Calculated properties

the YPd7Au4(12-2) surface (space group P-1, no. 2) was studied in RPBE, where its OH adsorption energy (RPBE) equals -0.42 eV.

LuInO3 (space group Ibca, no. 73) (carriers: electrons) was studied in HSE06, where its HSE06 electron effective mass along the lightest direction equals 0.33 m0, its HSE06 conduction-band effective mass in the heavy-mass direction equals 0.33 m0, its assured conduction-band density of states effective mass at the HSE06 level equals 0.32 m0, its Nv*K* (electrons, HSE06) equals 1, its assured Fermi surface complexity factor for electrons from HSE06 equals 1 and its smallest HSE06 direct gap between the first and second conduction bands near the band edge equals 2.58 eV.

Within r2SCAN, HfTa5C6 (space group C2/m, no. 12) is found to have a density of 14.15 g cm⁻³, a formation energy ΔEcp relative to the most competing phases of -2 meV/atom, a cohesion energy of 8.42 eV atom⁻¹ and a total density of states (TDOS) at EF of 0.29 per eV per atom.

FePd4 (space group I4/m, no. 87) was studied in r2SCAN, where its density equals 10.99 g cm⁻³, its formation energy ΔEcp relative to the most competing phases equals 26 meV/atom, its cohesion energy equals 4.33 eV atom⁻¹ and its total density of states (TDOS) at EF equals 0.82 per eV per atom.

Within r2SCAN, the Ca3Mo2O7(100) surface (space group Cmc2_1, no. 36) is found to have an ionization potential of 2.06 eV.

Within RPA, on RPBE's structures, the Nb3B4(001) surface (space group Immm, no. 71) is found to have a CO adsorption energy (RPA) of -2.57 eV.

Ti3B4 (space group Immm, no. 71) was studied in r2SCAN, where its compression modulus equals 233 GPa.

Within r2SCAN, the B_{i} defect in Pt2Ga2Al (space group P-3m1, no. 164) is found to have a binding energy (BE) of one additional B atom of -2.56 eV, a V(host + one B atom) − V(host) of 12.7 Å^3 and a Δμ_tot of the cell upon incorporation of a single B atom of 0.00 μB.

Within r2SCAN, a dilute Po solute in Nb3Ga2 (space group P4/mbm) is found to have a heat of solution of polonium on the gallium sublattice of 1.73 eV, an E_sol(Po_Ga) at the solubility limit of 2.26 eV, a relaxation volume of Po on the Ga site of 12.0 Å^3 and a Po_Ga–vacancy binding energy of 1.56 eV.

Within r2SCAN, rock-salt zirconium monoarsenide is found to have a ΔEf of -1.27 eV atom⁻¹.

Within r2SCAN, ThMn3Al2 (space group P6/mmm, no. 191) is found to have an average volume per atom of 18.3 Å³/atom.

Within fully quasi-harmonic phonons in HSE06 (with r2SCAN's k-mesh correction), CdZn4Se4S (space group Imm2, no. 44) is found to have a directionally averaged coefficient of linear thermal expansion at 300 K from HSE06 within the full quasiharmonic approximation of 7.5 10⁻⁶/K.

Within r2SCAN, the ScTi2N2(103) surface (space group Immm, no. 71) is found to have an E_vac − EF of 3.05 eV.

Within r2SCAN+rVV10, BaPd2Bi2 (space group P2_1/m, no. 11) is found to have an average volume per atom of 26.1 Å³/atom.

Within r2SCAN, brannerite-type thorium titanate is found to have a self-trapped hole level depth of 1.79 eV and a self-trapping energy of the hole polaron of 0.611 eV.

Within r2SCAN, Ti2Cr3Si (space group P63/mmc) is found to have an average volume per atom of 13.2 Å³/atom.

Sc5S2 (space group C2/c) was studied in r2SCAN, where its density equals 3.38 g cm⁻³, its formation energy ΔEcp relative to the most competing phases equals 95 meV/atom, its cohesion energy equals 4.84 eV atom⁻¹ and its total density of states (TDOS) at EF equals 0.83 per eV per atom.

Sr6Mn3FeO14 (space group Amm2, no. 38) was studied in r2SCAN, where its density equals 5.54 g cm⁻³, its formation energy ΔEcp relative to the most competing phases equals 16 meV/atom, its cohesion energy equals 5.34 eV atom⁻¹ and its total density of states (TDOS) at EF equals 0.05 per eV per atom.

the La5Sb3(11-20) surface (space group P6_3/mcm, no. 193) was studied in r2SCAN, where its surface energy equals 0.90 J/m².

Within r2SCAN, the LaMgAl4(111) surface (space group F-43m, no. 216) is found to have a surface energy of 0.68 J/m².

Within an optimally tuned hybrid (PBE-based), Ca3GeBr2 (space group Immm, no. 71) is found to have a tuned amount of Fock exchange in the short range of 22.9 % and a Wannier spread Ω of the orbital used for tuning of 5.24 Å².

Within r2SCAN, CsSb3O8 (space group C2/c, no. 15) is found to have a theoretical band-gap energy of 2.64 eV.

Within a search for surface states (r2SCAN), zinc-blende boron antimonide (face: (1 1 0)) is found to have a theoretical total extent of surface states into the band gap of 0.63 eV, a theoretical extent of occupied surface states into the band gap of 0.00 eV and a theoretical band gap narrowing due to unoccupied surface states of 0.63 eV.

WC-type vanadium nitride was studied in RPA on RPBE's orbitals, for r2SCAN's lowest face, where its RPA surface energy equals 3.35 J/m².